Simulation summary

| Formula | System | Theory | Remark | Cu 2p3/2 core-level binding energy (CLBE, Fermi-level reference, aligned to one measured peak) [eV] | ΔE_B(Cu 2p3/2) relative to the substrate line [eV] |
|---|---|---|---|---|---|
| clean (111) surface of copper | surface Cu atom (bonded to 9 Cu, and to N of the adsorbate; 0.2 Å above the adsorbate-free surface's top heavy atom; one of 2 alike) beside the adsorbed product of the step SiMe3* → SiMe2* + Me* (earlier: SiMe3(NMe2) dissociates at its bond to NMe2), coverage 1.14 per nm² | RPBE ΔSCF on r2SCAN+rVV10 geometries | its lab check passed, but had no case like this; the product may have lower forms | 932.46 | -0.35 |